Computed values

bulk ZrF4 [C2/c], etch reaction ZrF4(s) + 3 H2(g) → ZrH3F(g) + 3 HF(g) / RPBE//r2SCAN+rVV10 (remark: only r2SCAN+rVV10 has a lab check's verdict) / overall reaction energy per removed atom 7.06 eV
bulk ZrF4 [C2/c], etch reaction ZrF4(s) + CH3OH(g) → ZrF3(OCH3)(g) + HF(g) / r2SCAN+rVV10 / overall reaction energy per removed atom 2.97 eV
SnF4(s) [I4/mmm], etch reaction SnF4(s) + 4 HCl(g) → SnCl4(g) + 4 HF(g) / HSE06-D3(BJ)//r2SCAN+rVV10 (remark: only r2SCAN+rVV10 has a lab check's verdict) / overall reaction energy per removed atom -0.09 eV
five-coordinate site of ScF3(100), reaction Sc* + 3 F* + C2H6(g) → Sc vacancy + ScF2(C2H5)(g) + HF(g) at a top Sc atom (originally bonded to 5 F), 1.62 nm² supercell / r2SCAN+rVV10 (remark: this method missed its lab check on which materials etch; the vacancy's form may be peculiar to r2SCAN+rVV10) / overall reaction energy per removed atom 7.98 eV
(10-14) NiCl2, reaction Ni* + 2 Cl* + H2O(g) → Ni vacancy + NiCl(OH)(g) + HCl(g) at a top Ni atom (originally bonded to 5 Cl), 1.44 nm² supercell / RPBE//r2SCAN+rVV10 (remark: r2SCAN+rVV10 missed its lab check on which materials etch) / overall reaction energy per removed atom 2.13 eV
fluorine-terminated m-HfO2(-111) with a F surface density of 18.3 nm⁻², reaction Hf* + 4 F* + 3 H(Me2amd)(g) → Hf vacancy + HfF(Me2amd)3(g) + 3 HF(g) (Me2amd = N,N'-dimethylacetamidinate) at a top Hf atom (originally bonded to already come out onto the surface, 6.3 Å from its site, and has 6 F), for a reconstructed variant of the surface, lateral cell area 1.31 nm² / ωB97M-V//r2SCAN+rVV10 (remark: r2SCAN+rVV10 missed its lab check on which materials etch; the surface has many rebuilt forms, and lower ones may exist; the surface is metastable, as it has a lower form) / overall reaction energy per removed atom 4.03 eV
AlF3(s) [R-3c], etch reaction AlF3(s) + 2 HCl(g) → AlFCl2(g) + 2 HF(g) / r2SCAN+rVV10 / overall reaction energy per removed atom 3.87 eV
surface-fluorinated α-Al2O3(0001), 10.2 F nm⁻², reaction Al* + 3 F* + 2 Sn(acac)2(g) → Al vacancy + AlF(acac)2(g) + 2 SnF(acac)(g) at a top Al atom (originally bonded to 3 F and 3 O), for a reconstructed variant of the surface, lateral cell area 1.37 nm² / ωB97M-V//r2SCAN+rVV10 (remark: r2SCAN+rVV10 missed its lab check on which materials etch; the starting site has a lower form; the surface has many rebuilt forms, and lower ones may exist) / overall reaction energy per removed atom 3.11 eV
In2O3(s) [Ia-3], etch reaction 1/2 In2O3(s) + 3 HCl(g) + NH3(g) → InCl3(NH3)(g) + 1.5 H2O(g) / ωB97M-V//r2SCAN+rVV10 (remark: only r2SCAN+rVV10 has a lab check's verdict; the last uptake includes an O atom's return to its site) / overall reaction energy per removed atom -1.47 eV
five-coordinate site of GaF3(01-12), reaction Ga* + 3 F* + 2 SiI4(g) → Ga vacancy + GaFI2(g) + 2 SiFI3(g) at a top Ga atom (originally bonded to 5 F), 2.01 nm² supercell / r2SCAN+rVV10 (remark: this method missed its lab check on which materials etch) / overall reaction energy per removed atom 2.41 eV
MgCl2(10-14), reaction Mg* + 2 Cl* + 2 CO(g) → Mg vacancy + MgCl2(CO)2(g) at a top Mg atom (originally bonded to 5 Cl), 1.56 nm² cell / ωB97M-V//r2SCAN+rVV10 (remark: not checked against measurements) / overall reaction energy per removed atom 2.62 eV
(100) HfF4, reaction Hf* + 4 F* + Si(CH3)3(OCH3)(g) → Hf vacancy + HfF3(OCH3)(g) + SiF(CH3)3(g) at a top Hf atom (originally bonded to 6 F), 1.52 nm² supercell / HSE06-D3(BJ)//r2SCAN+rVV10 (remark: r2SCAN+rVV10 missed its lab check on which materials etch) / overall reaction energy per removed atom 3.03 eV
LiF(100), reaction Li* + F* + SiH4(g) → Li vacancy + LiH(g) + SiH3F(g) at a top Li atom (originally bonded to 5 F), 1.18 nm² cell / RPBE//r2SCAN+rVV10 (remark: r2SCAN+rVV10 missed its lab check on which materials etch) / overall reaction energy per removed atom 4.35 eV
Ga2O3(s) [C2/m], etch reaction 1/2 Ga2O3(s) + 3 HCOOH(g) → Ga(HCOO)3(g) + 1.5 H2O(g) / HSE06-D3(BJ)//r2SCAN+rVV10 (remark: only r2SCAN+rVV10 has a lab check's verdict) / overall reaction energy per removed atom 0.65 eV
clean wurtzite ZnO(10-10) surface, reaction Zn* + 2 HCl(g) + N2H4(g) → Zn vacancy holding 2 H + ZnCl2(N2H4)(g) at a top Zn atom (originally bonded to 3 O), 1.34 nm² supercell / RPBE//r2SCAN+rVV10 (remark: not checked against measurements) / overall reaction energy per removed atom -2.27 eV
amorphous HfOF2, reaction Hf* + 4 F* + 2 CH4(g) → Hf vacancy + HfF2(CH3)2(g) + 2 HF(g) at a top Hf atom (originally bonded to 6 F), 1.39 nm² cell / ωB97M-V//r2SCAN+rVV10 (remark: r2SCAN+rVV10 missed its lab check on which materials etch; one site of one small amorphous model) / overall reaction energy per removed atom 7.62 eV